With r2SCAN+rVV10, we obtain for orthorhombic BaTi3Bi4 in Fmmm, no. 69 an occupation n_6p per Bi atom of 3.8 and a Bi 6p-band center vs. EF (occupied states) of -2.64 eV. With DFT (r2SCAN), we obtain for orthorhombic Ag2HgCdF8 in F222, no. 22 a convex hull distance ΔE_hull of 23 meV/atom, an atomization energy per atom of 2.87 eV atom⁻¹, a density of 6.89 g/cm^3 and a formation energy with SOC of -1.668 eV atom⁻¹.